Relaxed structures from a DFT study of Pt on Si's site in SiC (F-43m)

They can include metastable forms and reference structures, such as a clean host or a free molecule. Learned potentials proposed many of the starting structures, and made any amorphous part.

A periodic cell (C128PtSi127, charge -1, net moment 3 μB), relaxed in DD-r2SCAN (15.3% exact exchange):
256
Lattice="-8.6886 8.6886 8.6886 8.6886 -8.6886 8.6886 8.6886 8.6886 -8.6886" pbc="T T T"
Si 6.518 8.689 -6.516
C 5.43 7.603 -5.431
C 9.753 7.582 -5.429
Si 4.343 4.344 -4.342
Si 8.687 4.343 -4.344
Si 6.515 6.515 -4.344
Si 10.857 6.516 -4.341
Si 8.687 8.686 -4.341
C 3.257 3.259 -3.257
C 7.603 3.258 -3.26
C 11.947 3.259 -3.259
C 5.43 5.432 -3.26
C 9.772 5.427 -3.256
C 7.598 7.6 -3.256
C 5.43 9.776 -3.259
C 3.257 11.946 -3.259
Si 4.344 2.172 -2.167
Si 13.032 2.172 -2.172
Si 6.515 4.343 -2.171
Si 10.86 4.343 -2.17
Si 4.342 6.525 -2.18
Si 8.686 6.515 -2.17
Si 6.515 8.689 -2.17
Si 4.344 10.861 -2.172
Si 2.173 13.033 -2.17
C 11.946 1.087 -1.085
C 16.289 1.086 -1.087
C 5.432 3.26 -1.09
C 9.776 3.258 -1.087
C 7.602 5.43 -1.086
C 11.947 5.423 -1.079
C 3.256 5.452 -1.107
C 5.43 7.605 -1.087
C 9.772 7.6 -1.082
C 3.259 9.774 -1.085
C 7.595 9.775 -1.079
C 1.093 11.946 -1.079
C 3.258 14.117 -1.087
Si 0 0.001 0.002
Si 13.032 0.003 0.004
Si 2.159 2.175 -0.012
Si 6.528 2.169 -0.012
Si 10.858 2.172 0.001
Si 8.688 4.343 0.001
Si 13.032 4.341 0.004
Si 4.341 4.357 -0.012
Si 2.169 6.517 -0.003
Si 6.515 6.516 0.001
Si 10.86 6.515 0.001
Si 4.343 8.686 0.001
Si 8.687 8.689 0.001
Si 2.175 10.861 0.004
Si 6.513 10.861 0.004
Si 0.001 13.033 0.001
C 5.542 0.974 0.974
C 3.146 3.37 0.974
C 11.946 -1.085 1.087
C 16.289 -1.087 1.086
C 1.081 1.084 1.084
C 9.773 1.086 1.086
C 14.119 1.088 1.088
C -1.086 3.259 1.086
C 7.607 3.26 1.084
C 11.946 3.257 1.088
C 5.432 5.435 1.084
C 9.776 5.432 1.086
C 1.064 5.452 1.085
C 3.257 7.602 1.086
C 7.603 7.605 1.086
C 1.086 9.774 1.087
C 5.428 9.774 1.088
C -1.087 11.946 1.086
C 3.259 11.947 1.088
C 1.084 14.117 1.086
Si 4.344 -2.167 2.172
Si 13.032 -2.172 2.172
Si 2.159 -0.012 2.176
Si 6.528 -0.012 2.169
Si 10.858 0.001 2.172
Si 0.005 2.172 2.172
Pt 4.344 2.172 2.172
Si 8.683 2.172 2.172
Si 13.032 2.172 2.172
Si -2.17 4.344 2.172
Si 10.858 4.344 2.173
Si 2.159 4.357 2.169
Si 6.528 4.357 2.176
Si -0.009 6.525 2.171
Si 4.344 6.511 2.172
Si 8.696 6.525 2.174
Si 2.172 8.686 2.172
Si 6.515 8.686 2.173
Si -0.001 10.861 2.172
Si 4.344 10.861 2.172
Si 2.172 13.035 2.173
Si -0.009 15.197 2.174
C 3.257 -3.257 3.259
C 7.603 -3.26 3.259
C 11.947 -3.259 3.259
C 5.432 -1.091 3.26
C 9.776 -1.087 3.259
C -1.086 1.086 3.259
C 7.607 1.084 3.26
C 11.946 1.088 3.257
C -3.258 3.257 3.257
C 1.081 3.26 3.26
C 9.773 3.259 3.259
C -1.089 5.432 3.259
C 3.256 5.435 3.26
C 7.623 5.452 3.26
C -3.26 7.603 3.259
C 1.084 7.604 3.259
C 5.43 7.602 3.259
C -1.087 9.776 3.259
C 3.259 9.774 3.257
C -3.261 11.945 3.259
C 1.086 11.947 3.258
C -1.094 14.112 3.258
C 3.146 0.974 3.37
C 5.542 3.37 3.371
Si 4.343 -4.342 4.344
Si 8.687 -4.344 4.344
Si 6.515 -2.172 4.343
Si 10.86 -2.171 4.344
Si 8.688 0.001 4.343
Si 13.032 0.003 4.341
Si -2.17 2.172 4.344
Si 10.858 2.173 4.344
Si 0 4.343 4.343
Si 8.689 4.347 4.347
Si 13.032 4.341 4.341
Si -2.173 6.515 4.344
Si 2.173 6.516 4.343
Si 6.519 6.517 4.347
Si -4.344 8.689 4.347
Si 0.001 8.689 4.344
Si 4.344 8.686 4.344
Si -2.173 10.86 4.347
Si 2.175 10.861 4.341
Si 6.513 10.861 4.341
Si 4.341 -0.012 4.357
Si 2.159 2.169 4.357
Si 6.528 2.175 4.357
Si 4.347 4.357 4.357
C 5.43 -3.26 5.432
C 9.772 -3.256 5.427
C 7.602 -1.086 5.43
C 11.947 -1.079 5.424
C 5.432 1.084 5.435
C 9.776 1.086 5.432
C -1.088 3.258 5.432
C 3.256 3.26 5.435
C -3.259 5.423 5.424
C 1.086 5.43 5.43
C 9.778 5.433 5.433
C -1.084 7.6 5.427
C 3.258 7.604 5.432
C 7.604 7.606 5.433
C -3.258 9.774 5.431
C 1.093 9.775 5.424
C 5.429 9.774 5.43
C 3.256 -1.107 5.452
C 1.064 1.085 5.452
C 7.623 3.26 5.452
C 5.431 5.452 5.452
Si 6.515 -4.344 6.515
Si 10.857 -4.341 6.516
Si 4.342 -2.18 6.525
Si 8.687 -2.17 6.515
Si 2.169 -0.003 6.517
Si 6.515 0.001 6.516
Si 10.86 0.001 6.515
Si -0.009 2.171 6.525
Si 4.344 2.172 6.512
Si 8.696 2.174 6.525
Si -2.173 4.343 6.515
Si 2.173 4.343 6.516
Si 6.519 4.347 6.517
Si -4.343 6.508 6.509
Si 0.001 6.515 6.515
Si 4.345 6.525 6.525
Si 8.69 6.518 6.518
Si -6.516 8.69 6.517
Si -2.17 8.686 6.516
Si 2.173 8.689 6.515
Si 6.516 8.69 6.518
Si 0.008 10.859 6.509
C 5.43 -5.431 7.603
C 9.753 -5.429 7.582
C 7.598 -3.256 7.601
C 5.43 -1.087 7.605
C 9.772 -1.082 7.601
C 3.257 1.086 7.602
C 7.603 1.086 7.605
C -3.26 3.259 7.603
C 1.084 3.258 7.605
C 5.43 3.259 7.602
C -1.084 5.427 7.601
C 3.258 5.432 7.605
C 7.604 5.433 7.607
C -7.603 7.603 7.603
C -3.257 7.582 7.582
C 1.089 7.6 7.601
C 5.429 7.61 7.61
C -5.433 9.773 7.598
C -1.065 9.773 7.582
Si 6.518 -6.516 8.689
Si 8.687 -4.341 8.686
Si 6.515 -2.171 8.689
Si 4.343 0.001 8.687
Si 8.687 0.001 8.689
Si 2.172 2.172 8.687
Si 6.515 2.173 8.687
Si -4.344 4.347 8.689
Si 0.001 4.343 8.689
Si 4.344 4.344 8.687
Si -6.516 6.517 8.69
Si -2.17 6.516 8.686
Si 2.173 6.515 8.689
Si 6.516 6.518 8.69
Si -4.342 8.676 8.677
Si 0 8.686 8.686
C 5.43 -3.259 9.776
C 3.259 -1.085 9.775
C 7.595 -1.079 9.776
C 1.086 1.087 9.775
C 5.428 1.088 9.774
C -1.087 3.259 9.776
C 3.259 3.257 9.774
C -3.258 5.431 9.774
C 1.093 5.423 9.776
C 5.429 5.43 9.775
C -5.433 7.598 9.773
C -1.065 7.582 9.774
Si 4.344 -2.172 10.861
Si 2.175 0.003 10.861
Si 6.513 0.003 10.861
Si -0.001 2.172 10.861
Si 4.344 2.172 10.861
Si -2.173 4.347 10.861
Si 2.175 4.341 10.861
Si 6.513 4.341 10.861
Si 0.008 6.508 10.86
C 3.257 -3.259 11.946
C 1.093 -1.079 11.946
C -1.087 1.086 11.946
C 3.259 1.088 11.948
C -3.261 3.259 11.945
C 1.086 3.257 11.947
Si 2.173 -2.171 13.033
Si 0.001 0.001 13.033
Si 2.172 2.173 13.035
C 3.258 -1.087 14.117
C 1.084 1.086 14.117
C -1.094 3.258 14.112
Si -0.009 2.174 15.197

A periodic cell (C128PtSi127, charge +1, net moment 1 μB), relaxed in r2SCAN:
256
Lattice="-8.7133 8.7133 8.7133 8.7133 -8.7133 8.7133 8.7133 8.7133 -8.7133" pbc="T T T"
Si 6.52 8.727 -6.52
C 5.443 7.617 -5.443
C 9.799 7.619 -5.449
Si 4.357 4.358 -4.358
Si 6.537 6.53 -4.352
Si 10.894 6.529 -4.352
Si 4.353 8.717 -4.354
C 3.266 3.271 -3.267
C 7.623 3.261 -3.262
C 11.98 3.268 -3.266
C 5.445 5.445 -3.267
C 9.802 5.444 -3.267
C 3.268 7.625 -3.269
C 7.624 7.624 -3.271
C 5.447 9.802 -3.269
C 3.268 11.976 -3.269
Si 4.36 2.184 -2.181
Si 8.713 2.175 -2.174
Si 13.065 2.183 -2.175
Si 2.186 4.377 -2.186
Si 6.536 4.356 -2.178
Si 10.89 4.357 -2.176
Si 4.36 6.54 -2.179
Si 8.713 6.534 -2.178
Si 2.178 8.714 -2.179
Si 6.536 8.714 -2.178
Si 4.357 10.889 -2.178
Si 2.179 13.057 -2.18
C 1.15 16.216 -1.15
C 3.263 1.094 -1.087
C 7.622 1.088 -1.086
C 11.983 1.089 -1.087
C 1.094 3.295 -1.095
C 5.445 3.269 -1.089
C 9.802 3.267 -1.088
C 7.624 5.446 -1.09
C 3.272 5.455 -1.09
C 1.089 7.626 -1.09
C 5.449 7.626 -1.09
C 9.799 7.625 -1.09
C 3.269 9.8 -1.089
C 1.09 11.973 -1.09
C 5.45 11.974 -1.089
C 3.281 14.138 -1.092
Pt -0.001 0 0
Si 4.356 0 0
Si 8.712 0 0
Si 13.069 0 0
Si 2.202 2.228 -0.022
Si 6.534 2.179 0
Si 10.891 2.179 0.001
Si -0.001 4.376 0
Si 4.367 4.371 -0.004
Si 8.712 4.357 0
Si 2.18 6.541 0
Si 6.538 6.538 -0.001
Si 10.886 6.538 0.002
Si -0.001 8.713 0
Si 4.359 8.713 0
Si 2.18 10.885 0.001
Si -0.001 13.05 0.001
Si 4.367 13.056 0.005
Si 2.202 15.198 0.023
C 7.622 -1.088 1.087
C 11.983 -1.089 1.088
C 5.441 1.089 1.088
C 9.803 1.088 1.087
C 14.161 1.094 1.088
C -1.096 3.295 1.095
C 3.281 3.288 1.093
C 7.622 3.267 1.089
C 11.979 3.269 1.09
C 9.8 5.446 1.091
C 1.09 5.453 1.091
C 5.45 5.452 1.09
C -1.091 7.626 1.091
C 3.269 7.626 1.09
C 7.625 7.625 1.091
C 1.089 9.801 1.091
C 5.449 9.8 1.091
C -1.092 11.973 1.091
C 3.272 11.972 1.091
C 1.094 14.131 1.096
C 1.15 1.21 1.151
C -1.152 16.216 1.152
Si 4.36 -2.184 2.182
Si 8.713 -2.175 2.174
Si 2.191 -0.014 2.193
Si 6.533 -0.001 2.176
Si 10.891 0.001 2.176
Si -0.024 2.228 2.204
Si 4.36 2.183 2.176
Si 8.711 2.175 2.175
Si 13.065 2.184 2.182
Si -2.188 4.377 2.187
Si 2.179 4.369 2.181
Si 6.534 4.357 2.177
Si 10.888 4.357 2.179
Si -0.002 6.541 2.182
Si 4.357 6.538 2.178
Si 8.712 6.534 2.179
Si -2.181 8.714 2.18
Si 2.178 8.713 2.18
Si 6.536 8.712 2.179
Si -0.001 10.885 2.182
Si 4.36 10.886 2.18
Si 2.186 13.05 2.187
Si -2.182 13.057 2.181
Si 0.021 15.198 2.204
C 7.623 -3.261 3.263
C 11.98 -3.268 3.267
C 5.443 -1.089 3.266
C 9.803 -1.087 3.264
C -1.088 1.094 3.264
C 3.268 1.096 3.27
C 7.622 1.087 3.264
C 11.981 1.089 3.266
C -3.269 3.271 3.268
C 1.091 3.288 3.283
C 5.445 3.268 3.267
C 9.802 3.261 3.263
C 7.623 5.444 3.268
C 11.979 5.445 3.268
C -1.092 5.455 3.273
C 3.268 5.45 3.27
C -3.271 7.625 3.27
C 1.089 7.626 3.271
C 5.447 7.624 3.27
C 9.8 7.624 3.272
C -1.091 9.8 3.271
C 3.268 9.801 3.27
C -3.271 11.976 3.27
C 1.089 11.972 3.273
C -1.093 14.138 3.283
C 3.266 14.155 3.268
Si 8.716 -4.342 4.346
Si 8.708 4.342 4.346
Si 4.357 -4.358 4.359
Si 6.534 -2.176 4.355
Si 10.892 -2.173 4.353
Si -0.001 0 4.357
Si 4.358 -0.003 4.359
Si 8.712 0 4.354
Si -2.183 2.184 4.361
Si 2.174 2.183 4.361
Si 6.532 2.173 4.353
Si 10.89 2.175 4.355
Si -4.36 4.358 4.359
Si -0.005 4.371 4.368
Si 4.354 4.355 4.355
Si -2.181 6.54 4.362
Si 2.177 6.538 4.359
Si 6.53 6.529 4.353
Si 10.888 6.53 4.353
Si -4.356 8.717 4.355
Si -0.001 8.713 4.361
Si 4.353 8.71 4.355
Si -2.179 10.889 4.359
Si 2.179 10.886 4.362
Si 0.003 13.056 4.369
C 7.62 -5.425 5.431
C 5.442 -3.263 5.444
C 9.803 -3.259 5.441
C 3.264 -1.089 5.444
C 7.622 -1.087 5.444
C 1.086 1.089 5.443
C 5.442 1.088 5.444
C 9.802 1.087 5.444
C -1.091 3.269 5.447
C 3.266 3.268 5.446
C 7.622 3.259 5.441
C -3.269 5.445 5.447
C 5.444 5.442 5.446
C 9.804 5.425 5.432
C -5.445 7.617 5.444
C 3.268 7.624 5.448
C 7.625 7.619 5.45
C -3.271 9.802 5.448
C 5.443 9.81 5.444
C 1.088 5.452 5.452
C -1.092 7.626 5.45
C 1.089 9.8 5.45
Si 8.735 -6.485 6.51
Si 6.532 -4.344 6.533
Si 4.354 -2.176 6.536
Si 8.713 -2.172 6.533
Si 2.175 -0.001 6.535
Si 6.533 -0.001 6.534
Si -0.002 2.179 6.535
Si 4.351 2.173 6.534
Si 8.712 2.172 6.533
Si 6.525 4.336 6.527
Si -2.179 4.357 6.538
Si 2.175 4.357 6.536
Si -4.354 6.53 6.538
Si -0.002 6.538 6.54
Si 4.351 6.529 6.532
Si 8.689 6.485 6.51
Si -6.522 8.727 6.521
Si -2.18 8.714 6.538
Si 2.178 8.712 6.538
Si 6.52 8.7 6.521
C 7.561 -7.503 7.563
C 5.43 -5.425 7.622
C 3.261 -3.261 7.624
C 7.621 -3.26 7.623
C 5.442 -1.087 7.624
C -1.088 1.088 7.623
C 3.262 1.087 7.623
C 7.622 1.087 7.624
C 1.087 3.267 7.624
C 5.439 3.259 7.623
C -1.091 5.446 7.626
C 3.266 5.444 7.624
C 7.617 5.418 7.619
C -3.272 7.624 7.626
C 1.089 7.625 7.627
C 5.448 7.619 7.627
Si 6.509 -6.485 8.736
Si 4.344 -4.342 8.718
Si 6.531 -2.172 8.714
Si -0.001 0 8.714
Si 4.352 0 8.714
Si -2.175 2.175 8.715
Si 2.173 2.175 8.713
Si 6.531 2.172 8.713
Si 4.344 4.342 8.71
Si -0.001 4.357 8.714
Si -2.18 6.534 8.714
Si 2.177 6.534 8.713
Si 6.509 6.485 8.691
C 5.439 -3.259 9.804
C 3.262 -1.087 9.804
C 1.086 1.088 9.804
C 5.442 1.087 9.804
C -1.089 3.267 9.804
C 3.261 3.261 9.803
C -3.268 5.444 9.803
C 1.089 5.446 9.802
C 5.43 5.425 9.806
C -5.451 7.619 9.801
Si 4.351 -2.173 10.894
Si 2.175 0.001 10.893
Si -0.001 2.179 10.892
Si 4.354 2.175 10.892
Si -2.177 4.357 10.892
Si 2.177 4.357 10.89
Si 4.351 6.53 10.89
C -1.089 1.089 11.985
C 3.264 1.089 11.983
C -3.268 3.268 11.981
C 1.088 3.27 11.981
Si -0.001 0 13.07
Si -2.177 2.183 13.066
Si 2.181 2.184 13.066
C 1.086 1.094 14.163

A periodic cell (C128PtSi127, net moment 2 μB), relaxed in r2SCAN:
256
Lattice="-8.7133 8.7133 8.7133 8.7133 -8.7133 8.7133 8.7133 8.7133 -8.7133" pbc="T T T"
C 7.565 7.508 -7.507
Si 8.727 6.497 -6.497
Si 6.534 8.718 -6.509
C 7.623 5.418 -5.417
C 11.978 5.444 -5.444
C 5.437 7.62 -5.431
C 9.802 7.617 -5.429
Si 4.356 4.356 -4.356
Si 8.714 4.34 -4.34
Si 6.535 6.529 -4.349
Si 10.893 6.53 -4.346
Si 4.352 8.714 -4.35
C 7.622 3.257 -3.256
C 11.98 3.267 -3.267
C 5.443 5.443 -3.263
C 9.802 5.44 -3.26
C 3.265 7.625 -3.264
C 7.623 7.622 -3.264
C 5.443 9.803 -3.263
Si 4.349 2.178 -2.177
Si 8.713 2.172 -2.172
Si 13.07 2.18 -2.179
Si 6.532 4.352 -2.175
Si 10.892 4.354 -2.174
Si 4.356 6.537 -2.177
Si 8.712 6.532 -2.176
Si 2.176 8.714 -2.177
Si 6.534 8.713 -2.176
Si 4.355 10.891 -2.176
C 3.25 1.088 -1.088
C 7.62 1.086 -1.086
C 11.988 1.088 -1.087
C 5.44 3.265 -1.088
C 9.804 3.264 -1.086
C 7.622 5.443 -1.087
C 3.268 5.45 -1.089
C 5.446 7.625 -1.088
C 9.8 7.624 -1.088
C 3.265 9.802 -1.088
C 5.446 11.978 -1.088
C 3.274 14.145 -1.093
Pt -0.001 0 0.001
Si 4.343 0 0
Si 8.712 0 0
Si 13.082 0 0
Si 2.177 2.204 -0.004
Si 6.529 2.176 0
Si 10.895 2.176 0.001
Si -0.001 4.364 0
Si 4.359 4.363 0
Si 8.712 4.353 0
Si 2.177 6.537 0
Si 6.535 6.536 0
Si 10.889 6.536 0.001
Si -0.001 8.713 0
Si 4.355 8.713 0
Si 2.177 10.89 0.001
Si -0.001 13.062 0
Si 4.359 13.064 0.001
Si 2.177 15.223 0.005
C 3.25 -1.089 1.089
C 7.62 -1.086 1.087
C 11.988 -1.088 1.088
C 5.437 1.088 1.088
C 9.804 1.086 1.087
C 14.174 1.089 1.089
C -1.091 3.284 1.097
C 3.274 3.281 1.094
C 7.621 3.264 1.087
C 11.984 3.265 1.089
C 1.088 5.449 1.092
C 5.446 5.448 1.089
C 9.802 5.443 1.088
C -1.089 7.625 1.09
C 3.265 7.625 1.089
C 7.624 7.624 1.089
C 1.087 9.802 1.09
C 5.446 9.802 1.089
C -1.091 11.977 1.092
C 3.268 11.977 1.09
C 1.089 14.143 1.097
C 1.146 1.205 1.206
Si 4.349 -2.178 2.178
Si 8.713 -2.172 2.173
Si 13.07 -2.18 2.18
Si 2.177 -0.005 2.204
Si 6.529 0 2.176
Si 10.895 0 2.176
Si -0.016 2.216 2.217
Si 4.354 2.18 2.18
Si 8.712 2.172 2.173
Si 13.076 2.178 2.178
Si -2.182 4.367 2.183
Si 2.176 4.364 2.185
Si 6.532 4.354 2.175
Si 10.892 4.352 2.176
Si -0.001 6.537 2.182
Si 4.355 6.536 2.177
Si 8.712 6.532 2.176
Si -2.178 8.714 2.178
Si 2.176 8.713 2.178
Si 6.534 8.713 2.177
Si -0.001 10.889 2.182
Si 4.356 10.89 2.178
Si -2.178 13.063 2.185
Si 2.18 13.06 2.183
C 7.622 -3.257 3.257
C 11.98 -3.267 3.268
C 5.44 -1.088 3.266
C 9.804 -1.087 3.264
C -1.091 1.096 3.284
C 3.274 1.094 3.282
C 7.621 1.087 3.264
C 11.984 1.088 3.266
C -3.267 3.269 3.27
C 1.088 3.296 3.296
C 5.444 3.267 3.268
C 9.802 3.257 3.257
C 7.622 5.44 3.261
C 11.981 5.443 3.264
C -1.091 5.452 3.273
C 3.268 5.45 3.271
C 1.089 7.625 3.271
C 5.443 7.624 3.264
C 9.802 7.622 3.265
C -1.091 9.801 3.271
C 3.265 9.801 3.265
C -3.27 11.977 3.271
C 1.089 11.974 3.273
Si 8.714 -4.34 4.341
Si 8.71 4.34 4.341
Si 6.531 6.531 4.347
Si 4.356 -4.356 4.357
Si 6.532 -2.175 4.353
Si 10.892 -2.175 4.355
Si -0.001 0 4.365
Si 4.359 -0.001 4.363
Si 8.712 0 4.354
Si -2.182 2.183 4.367
Si 2.176 2.185 4.364
Si 6.532 2.175 4.355
Si 10.892 2.175 4.353
Si -4.358 4.356 4.357
Si -0.003 4.373 4.374
Si 4.355 4.357 4.357
Si -2.181 6.539 4.36
Si 2.179 6.538 4.361
Si 10.889 6.528 4.35
Si -0.001 8.713 4.361
Si 4.352 8.713 4.351
Si -2.181 10.889 4.361
Si 2.179 10.888 4.36
C 7.623 -5.418 5.418
C 11.978 -5.444 5.444
C 5.443 -3.263 5.443
C 9.802 -3.261 5.441
C 7.622 -1.088 5.443
C 1.088 1.091 5.45
C 5.446 1.088 5.449
C 9.802 1.088 5.443
C 7.622 3.261 5.441
C 11.981 3.263 5.443
C -3.269 5.446 5.446
C 5.447 5.444 5.444
C 9.801 5.418 5.418
C 3.271 7.625 5.449
C 7.622 7.617 5.43
C -3.273 9.802 5.449
C 5.437 9.807 5.432
C 3.268 -1.09 5.451
C -1.091 3.273 5.453
C 3.268 3.27 5.451
C 1.089 5.457 5.457
C -1.093 7.627 5.45
C 1.09 9.8 5.45
Si 8.727 -6.497 6.497
Si 6.535 -4.35 6.529
Si 10.893 -4.347 6.531
Si 4.356 -2.177 6.537
Si 8.712 -2.176 6.533
Si 2.177 0 6.537
Si 6.535 0 6.536
Si -0.001 2.181 6.538
Si 4.355 2.177 6.537
Si 8.712 2.176 6.533
Si 6.531 4.347 6.531
Si 10.889 4.35 6.529
Si -2.181 4.359 6.539
Si 2.179 4.361 6.539
Si -4.359 6.533 6.534
Si -0.002 6.541 6.542
Si 4.362 6.535 6.536
Si 8.698 6.497 6.497
Si -2.184 8.714 6.538
Si 2.182 8.713 6.538
Si 6.534 8.709 6.51
C 7.565 -7.508 7.508
C 9.86 7.508 7.508
C 5.437 -5.432 7.62
C 9.802 -5.43 7.618
C 3.265 -3.265 7.626
C 7.623 -3.264 7.623
C 5.446 -1.088 7.625
C 9.8 -1.089 7.624
C -1.089 1.089 7.625
C 3.265 1.089 7.625
C 7.624 1.089 7.624
C 1.089 3.27 7.626
C 5.443 3.263 7.624
C 9.802 3.264 7.623
C -1.093 5.45 7.627
C 3.271 5.448 7.626
C 7.622 5.43 7.618
C -3.277 7.625 7.626
C 1.091 7.627 7.628
C 5.461 7.625 7.625
Si 6.534 -6.51 8.718
Si 4.352 -4.35 8.715
Si 6.534 -2.177 8.714
Si -0.001 0 8.714
Si 4.355 0 8.714
Si -2.178 2.178 8.714
Si 2.176 2.178 8.714
Si 6.534 2.177 8.714
Si -0.001 4.36 8.714
Si 4.352 4.35 8.713
Si -2.184 6.538 8.714
Si 2.182 6.538 8.714
Si 6.534 6.51 8.709
C 5.443 -3.263 9.803
C 3.265 -1.089 9.802
C 1.087 1.089 9.802
C 5.446 1.088 9.802
C -1.091 3.27 9.802
C 3.265 3.265 9.802
C -3.273 5.448 9.802
C 1.09 5.45 9.801
C 5.437 5.432 9.808
Si 4.355 -2.177 10.891
Si 2.177 0 10.89
Si -0.001 2.181 10.89
Si 4.356 2.177 10.891
Si -2.181 4.361 10.889
Si 2.179 4.359 10.889
C 5.446 -1.088 11.979
C -1.091 1.091 11.978
C 3.268 1.09 11.977
C -3.27 3.27 11.977
C 1.089 3.273 11.975
Si -0.001 0 13.063
Si 4.359 0.001 13.064
Si -2.178 2.185 13.063
Si 2.18 2.183 13.06
C 3.274 -1.094 14.146
C 1.089 1.096 14.143
Si 2.177 0.004 15.223
